DFT results

Formula  Space group  System  Method  Remark  Result
the aqueous cleavage of the Ge-O bond of Ge(GeH3)(OH)2-OGeH3 (a cluster model of germanium's native oxide) by acid hydrolysis with H3O⁺  -  3 further explicit waters, etchant at 1 mol/L, associative path  ωB97M-V/SMD//B3LYP-D4  this method missed its lab check; the change with temperature is unreliable; probably too high, as the hydronium must stay beside the bond  Gibbs energy barrier at 80 °C (largest rise from the reactants or any minimum reached first) 53.6 kJ/mol; log10 of the Eyring rate per bond in s⁻¹ (80 °C, 1 mol/L of etchant) 4.9; Gibbs energy barrier at 160 °C (largest rise from the reactants or any minimum reached first) 70.9 kJ/mol; log10 of the Eyring rate per bond in s⁻¹ (160 °C, 1 mol/L of etchant) 4.4
monoclinic ZrO2  P21/c  Mn on Zr's site, net spin 4 μB at charge +1 and 3 μB at charge 0  DFT (r2SCAN)  the spin is unsure; from an extrapolated curve; such values missed their lab check  relaxation energy (charge +1, from the geometry of charge 0) 0.65 eV; Huang Rhys factor (charge +1, from the geometry of charge 0) 18
α-cristobalite SiO2(101) with 4.9 single silanols per nm²  -  band of the O-H stretch of hydrogen-bonded OH bonded to Si (one mode per cell) at the reacting site after the step O-H* + MoCl5 → O-MoCl4* + HCl, 1.6 nm² cell  rev-vdW-DF2  the product may have lower forms  mean length of the stretching bonds 0.981 Å
amorphous Ga-Zn oxide (Ga:Zn = 1:2)  -  O atom (neighbours Ga at 1.87 Å (which has 4 O), Zn at 1.89 Å (3 O), Zn at 1.92 Å (3 O); 2.69 Å from the defect) at an O vacancy holding one H (charge +1; as H on metal; the missing O was bonded to 1 Ga and 2 Zn; nearest metals Ga at 1.8 Å, Zn at 1.9 Å, Zn at 2.4 Å, Zn at 3.3 Å and Zn at 3.4 Å)  DFT (r2SCAN)  such values missed their lab check; a learned potential made the glass  quadrupole coupling C_Q of ¹⁷O 5.51 MHz; field-gradient asymmetry η 0.46
Y-substituted cubic SrTiO3 (Pm-3m) ([Y] = 1.0×10²¹ cm⁻³, 6.25% of Sr sites)  -  periodic array of neutral dopants, at the undoped r2SCAN lattice, site symmetry m-3m  DFT (r2SCAN)  not checked against measurements; forms that distort the whole host were lower  mean nearest-neighbor distance of Y 2.682 Å; displacement of Y from the lattice site 0.00 Å; mean nearest-neighbor distance of the replaced atom in the undoped host 2.762 Å
H_i near Al2O3/As-terminated GaAs(001)  -  8.8 Å into the GaAs from interface 1, the upper As-terminated (001) face of GaAs against Al2O3, bonded to 1 As + 1 Ga at charge +1, bonded to 1 Ga at charge -1  hybrid DFT (HSE06)  one site in one model; a metastable level; this method missed its lab check; includes rebonding  vertical level above valence band of GaAs (charge 0 to +1) 0.85 eV; relaxation energy after the vertical transition (charge 0 to +1) 0.39 eV; mass-weighted displacement ΔQ between the charge states (+1/0) 9.6 amu^½ Å
splitting of CH3OH* into CH3* and OH* on the (0001) face of ruthenium with preadsorbed oxygen at 5.9 × 10¹⁴ cm⁻²  -  1.02 nm² cell  RPBE//rev-vdW-DF2  -  activation barrier from the adsorbed reactant 2.07 eV; reverse activation barrier from the separately adsorbed products 1.74 eV; energy of the transition state relative to the gas-phase reactant 1.76 eV; energy of the transition state less that on the clean surface, both relative to the gas 0.06 eV
amorphous GaZnO_x (Ga/Zn = 2/1)  -  O atom (bonded to 2 Ga and 1 Zn; 3.23 Å from the defect) at interstitial H (charge +1; as a hydroxyl; nearest metals Ga at 2.4 Å, Ga at 2.6 Å, Zn at 2.6 Å, Ga at 2.6 Å and Zn at 3.2 Å)  DFT (r2SCAN)  not checked against measurements; a learned potential made the glass; without the cell's charged background, about 0.2 eV higher per unit of positive charge; with the core hole its sign may differ  initial-state O 1s binding-energy shift (relative to its element's mean in the defect-free film) 0.26 eV; initial-state O 1s binding-energy shift (relative to the same atom without the defect) 0.08 eV
amorphous In-Ga-Zn-O (In:Ga:Zn = 2:1:3)  -  Zn atom (bonded to 4 O; 3.86 Å from the defect) at an O vacancy holding one H (charge +1; as H on metal; the missing O was bonded to 3 In and 1 Zn; nearest metals In at 2.0 Å, In at 2.1 Å, Zn at 2.5 Å, In at 2.6 Å and Zn at 3.2 Å)  LAK on r2SCAN geometries  such values missed their lab check; a learned potential made the glass  quadrupole coupling C_Q of ⁶⁷Zn 22.7 MHz
CH3 on Si-terminated tetragonal WSi2(112) in the presence of preadsorbed tungsten (18.5 × 10¹⁴ atoms/cm²)  -  1.24 nm² cell  rev-vdW-DF2  the layer is metastable  shortest bond from adsorbate C to surface W 2.21 Å; shortest bond from adsorbate H to surface W 2.04 Å; longest C-H bond length within the adsorbate 1.16 Å
amorphous In2O3  -  reaction In-O + H2 → In-H + H-O of one molecule with one In-O bond, at one 2.05 Å bond picked for a low product, with the attacked In bonded to 5 O, and the leaving O to 3 In at angles of 100° and 141° to the bond  r2SCAN on r2SCAN+rVV10 geometries  the same calculation in r2SCAN+rVV10 missed its lab check on reaction energies; a learned potential made the glass; other bonds change too; the search is unsure in glasses with a metal; reducing the cations instead may be far more favourable; the attacked bond doesn't fully break  reaction energy (from the free gas and the empty glass, negative if favourable) -0.32 eV
bond cleavage in (CH3)2NNH2* yielding CH3N(CH2)NH2* and H* on the (111) facet of Ir after preadsorption of 1.9 C5H4Et per nm²  -  1.61 nm² cell  harmonic transition-state theory on r2SCAN+rVV10//rev-vdW-DF2  the same calculation in rev-vdW-DF2 missed its lab check on clean surfaces' barriers; any barrier to entering the layer is left out; may be too fast, as any rise to the separated fragments isn't counted  log10 of the reaction probability per collision from the gas (300 °C, if the layer doesn't block it) 0.0
bare Co(0001)  -  surface Co atom (bonded to 9 Co, and to W of the adsorbate; 0.1 Å below the adsorbate-free surface's top heavy atom) beside reacted WOCl4 (split into Cl3OW (on Co) and Cl (on Co)), coverage 1.19 per nm²  r2SCAN ΔSCF on r2SCAN+rVV10 geometries  its lab check passed, but had no case like this; other products may be lower; about the mean of a spin-split line  core-level Co 2p3/2 binding-energy shift (relative to the substrate's own line) 0.19 eV; initial-state part of the Co 2p3/2 shift (relative to the substrate's own line) 0.03 eV; final-state (screening) part of the Co 2p3/2 shift (relative to the substrate's own line) 0.16 eV
4H-SiC  P63mc, No. 186  complex formed by F incorporated on the C sublattice and a Si-on-C antisite defect, 4H polytype, charge +1, on the C site with 4 Si at 1.89 Å, atom: C with 4 Si at 1.86 to 1.92 Å, 3.2 Å from the defect  r2SCAN ΔSCF  such values missed their lab check  core-level C 1s binding-energy shift (relative to the same site in the perfect crystal) 0.86 eV; core-level C 1s binding-energy shift (relative to the mean over C's sites in the perfect crystal) 0.83 eV; initial-state part of the C 1s shift (relative to the same site in the perfect crystal) 0.93 eV; final-state (screening) part of the C 1s shift (relative to the same site in the perfect crystal) -0.07 eV
clean TiC(100)  -  ordered monolayer of the thiol C8H18S (R-SH → RS* + ½ H2, R = octyl), 3.57 molecules per nm², 1 per cell  rev-vdW-DF2  this kind of calculation missed its lab check; such changes were mostly too negative  change in work function on coating -1.80 eV
GaP(001)-2×2:H  -  neutral Te atom on P's site, one H on each dimer, 1.18 nm² cell  HSE06-D3(BJ)//r2SCAN+rVV10  r2SCAN+rVV10 missed its lab check; its electronic state is in doubt; the dopant has lost some of that site's bonds  segregation energy from the ninth atomic layer to the top atomic layer (a threefold site next to one anion) (negative if favourable) -1.63 eV